Computed values

Calculations on FeAg2SbO6 [P2_1/c] with r2SCAN+U yield a nearest neighbours (Sb–O) of 1.97 Å, a nearest neighbours (Fe–O) of 2.00 Å and a nearest neighbours (Ag–O) of 2.20 Å.